According to HSE06 on r2SCAN geometries, an O atom (bonded to 1 In, 1 Ga and 2 Zn; 2.95 Å from the defect) at interstitial H (charge -1; as H on metal; nearest metals Ga at 1.7 Å, Zn at 1.7 Å, Ga at 2.5 Å, In at 3.5 Å and In at 3.6 Å) in In-Ga-Zn oxide (amorphous, 2:3:1 metal atomic ratio) (remark: such values missed their lab check; a learned potential made the glass; usually not the lowest form at this charge; includes a lasting rearrangement of the glass) has a ¹⁷O quadrupolar coupling constant C_Q of -1.30 MHz. At the HSE06 on r2SCAN geometries level, an O atom (bonded to 1 In, 1 Ga and 1 Zn; 3.15 Å from the defect) at an O vacancy holding one H (charge +1; as H on metal; the missing O was bonded to 2 In and 1 Ga; nearest metals Ga at 1.7 Å, In at 2.2 Å, In at 2.3 Å, Ga at 3.0 Å and Zn at 3.1 Å) in low-density non-crystalline InGaZnO4 (mass density 4.75 g/cm³) (remark: such values missed their lab check; a learned potential made the glass) shows a ¹⁷O quadrupolar coupling constant C_Q of 5.89 MHz. At the r2SCAN with semicore states level, an O atom (bonded to 1 Ga and 2 Zn at 1.80 to 1.90 Å) in a-GaZnO (Ga:Zn = 2:1) (defect-free, quenched sample 4) (remark: such values missed their lab check; a learned potential made the glass) shows a ¹⁷O quadrupolar coupling constant C_Q of 5.27 MHz. According to LAK on r2SCAN geometries, an O atom (bonded to 2 In and 1 Zn at 1.94 to 2.10 Å) in a-InZnO (In:Zn = 2:1) (defect-free, quenched sample 3) (remark: such values missed their lab check; a learned potential made the glass) has a ¹⁷O quadrupolar coupling constant C_Q of 4.74 MHz. At the HSE06 on r2SCAN geometries level, an O atom (bonded to 1 In and 3 Ga; 3.17 Å from the defect) at interstitial H (charge -1; as a hydroxyl; nearest metals Ga at 2.3 Å, Ga at 2.5 Å, Ga at 2.6 Å, Ga at 2.7 Å and Ga at 2.7 Å) in amorphous In-Ga oxide (In:Ga = 1:5) (remark: such values missed their lab check; a learned potential made the glass; metals trap two of the electrons, and in HSE06 such forms are almost never as stable as charge +1; includes a lasting rearrangement of the glass) shows a ¹⁷O quadrupolar coupling constant C_Q of 2.51 MHz. According to LAK on r2SCAN geometries, an O atom (bonded to 3 In and 1 Zn at 2.11 to 2.26 Å) in a-InZnO (In:Zn = 1:1) (defect-free, quenched sample 7) (remark: such values missed their lab check; a learned potential made the glass) has a ¹⁷O quadrupolar coupling constant C_Q of 2.57 MHz. According to r2SCAN with semicore states, an O atom (bonded to 2 In, 1 Ga and 1 Zn at 2.07 to 2.16 Å) in In-Ga-Zn oxide (amorphous, 3:2:1 metal atomic ratio) (defect-free, quenched sample 3) (remark: such values missed their lab check; a learned potential made the glass) has a ¹⁷O quadrupolar coupling constant C_Q of 2.59 MHz. At the HSE06 on r2SCAN geometries level, an O atom (bonded to 2 Ga and 2 Zn; 3.32 Å from the defect) at an O vacancy holding one H (charge -1; as H on metal; the missing O was bonded to 2 Ga and 1 Zn; nearest metals Zn at 1.8 Å, Ga at 1.9 Å, Ga at 2.1 Å, Zn at 2.7 Å and Ga at 3.4 Å) in a-GaZnO (Ga:Zn = 1:2) (remark: such values missed their lab check; a learned potential made the glass; metals trap two of the electrons, and in HSE06 such forms are almost never as stable as charge +1) shows a ¹⁷O quadrupolar coupling constant C_Q of -1.66 MHz. According to HSE06 on r2SCAN geometries, an O atom (bonded to 3 In; 3.45 Å from the defect) at an O vacancy (charge 0; the missing O was bonded to 4 In; nearest metals In at 1.8 Å, In at 1.9 Å, In at 2.4 Å, In at 2.5 Å and Ga at 3.5 Å) in a-InGaO (In:Ga = 2:1) (remark: such values missed their lab check; a learned potential made the glass) has a ¹⁷O quadrupolar coupling constant C_Q of 3.66 MHz. According to HSE06 on r2SCAN geometries, an O atom (bonded to 1 In, 1 Ga and 1 Zn; 2.54 Å from the defect) at interstitial H (charge -1; as a hydroxyl; nearest metals Zn at 2.3 Å, Zn at 2.5 Å, Ga at 2.6 Å, Ga at 2.6 Å and Zn at 2.7 Å) in amorphous In-Ga-Zn oxide (In:Ga:Zn = 1:3:6) (remark: such values missed their lab check; a learned potential made the glass; it may ionize in a larger cell; metals trap two of the electrons, and in HSE06 such forms are almost never as stable as charge +1) has a ¹⁷O quadrupolar coupling constant C_Q of 4.00 MHz. According to HSE06 on r2SCAN geometries, an O atom (bonded to 4 Zn; 2.82 Å from the defect) (the higher in coupling of 2 such) at interstitial H (charge -1; as H on metal; nearest metals Zn at 1.8 Å, In at 2.0 Å, Zn at 2.8 Å, Zn at 3.0 Å and In at 3.0 Å) in a-InZnO (In:Zn = 1:2) (remark: such values missed their lab check; a learned potential made the glass; usually not the lowest form at this charge) has a ¹⁷O quadrupolar coupling constant C_Q of 2.19 MHz. According to HSE06 on r2SCAN geometries, an O atom (bonded to 2 Ga and 1 Zn; 3.57 Å from the defect) at interstitial H (charge -1; as a hydroxyl; nearest metals Ga at 2.3 Å, Ga at 2.4 Å, Ga at 2.4 Å, Zn at 2.7 Å and Ga at 3.1 Å) in a-GaZnO (Ga:Zn = 5:1) (remark: such values missed their lab check; a learned potential made the glass; metals trap two of the electrons; includes a lasting rearrangement of the glass) has a ¹⁷O quadrupolar coupling constant C_Q of 6.35 MHz.